Calculated properties

formula, symmetry, case, functional, remark, result
MnW2Cl10, C2/c, -, r2SCAN+U+rVV10, -, net magnetization 0.00 Bohr magnetons per atom
BaMgF4, Cmcm, "(100) surface, ending in BaMgF4 over BaMgF4, from the bulk band edges", HSE06 hybrid DFT, -, CBM depth below vacuum -1.09 eV
SrPtCuSb2, P4/nmm, random alloy, r2SCAN meta-GGA, "The cell didn't keep the structure that is given, since the atoms of one kind of site moved 0.24 Å together, so its values are those of a distorted form", mixing energy per atom (ΔE_mix) 7.2 meV atom⁻¹; regular-solution coefficient of the mixing energy 0.072 eV per shared site; volumetric mass density 8.55 g/cm^3; (V − V_Vegard)/V_Vegard 0.0 %
Mg2ZnTe3, Cc, "Mg antisite on the Zn site (Mg_{Zn}), in the growth regime where the defect forms most readily", r2SCAN+rVV10 with HSE06 band edges, -, defect formation energy at mid-gap -0.03 eV
Bi2Se3, C2/m, "N replacing Se (N_{Se}), most favourable growth environment for this defect, position 4i, (x, y, z) = (0.17, 0, 0.14)", r2SCAN+rVV10 with HSE06 band edges, -, E_form at the VBM (q = +1) 2.62 eV; E_form at the VBM (q = -1) 3.62 eV
Bi4CoAl7O18(100) surface, P2, "Bi termination above AlO2, from the bulk band edges", HSE06 hybrid DFT, -, CBM depth below vacuum 1.86 eV
Y2Pt3CuSi4(100) surface, P-4m2, YPtCuSi2 termination above YPt2Si2, r2SCAN meta-GGA, -, E_vac − EF 4.30 eV
Na2Te2O5, C2/c, "Co replacing Te (Co_{Te}), 8f site at (0.06, 0.5, 0.18), most favorable growth conditions for the defect", r2SCAN with HSE06 band edges, -, defect formation energy at mid-gap 1.66 eV
zinc-blende BAs, -, "Ge diffusing interstitially, q = +2", HSE06 hybrid DFT, "In r2SCAN a form with the displaced host atom further from the guest, or the host further rearranged, lies up to 0.7 eV below the lowest compact form; this method missed its lab check", three-dimensional diffusion barrier 1.85 eV
ordered Mg0.5Hg0.5SiP2, I-4, La replacing Hg (La_{Hg}), r2SCAN with HSE06 band edges, -, number of singly occupied orbitals in the +1 charge state 0.00; number of singly occupied orbitals in the 0 charge state 1
ordered Ta2Se0.5S0.5, P4mm, -, r2SCAN+rVV10, -, mean atomic volume 17.9 A^3/atom
wurtzite-stannite Cu2HgSiS4, -, "neutral S monovacancy (V_{S}), lattice site 2a (0 0.71 0.66), μ_S at the S-rich limit", r2SCAN meta-GGA, -, unrelaxed formation energy E_f 3.52 eV; change in total magnetic moment 0.0 Bohr magnetons
CmBr4, P-1, -, r2SCAN+rVV10, -, energy per unit area required to peel a layer from the bulk 10.6 meV/Å²; exfoliation energy per atom 52 meV atom⁻¹; depth of the monolayer valence band maximum below the vacuum level 7.53 eV
Cd2ZnSe3, Imm2, "Li replacing Zn (Li_{Zn}), in the growth regime where the defect forms most readily", r2SCAN+rVV10 with HSE06 band edges, further charges may be stable, E_form at the VBM (q = +1) 1.39 eV; E_form at the VBM (q = 0) 1.01 eV; E_form at the VBM (q = -1) 1.12 eV
TmP5(10-2) surface, P21/m, "a half-occupied layer of P termination above TmP2, from the bulk band edges", r2SCAN meta-GGA, 4f levels left out, CBM depth below vacuum 4.92 eV
ordered MoSe1.5S0.5, P3m1, "Mo monovacancy (V_{Mo}), Wyckoff position 1b at (1/3, 2/3, 0.49), growth conditions that minimize the defect formation energy", r2SCAN+rVV10 with HSE06 band edges, -, defect formation energy at mid-gap 3.55 eV